First-principles data

According to PBEsol at r2SCAN's lattice, a magnesium substitutional on gallium in wurtzite gallium nitride (space group P6_3mc, No. 186) (charge -1, C3v symmetry) has a mean separation of the defect's magnesium atom from 4 neighbouring nitrogen atoms of 2.039 Å.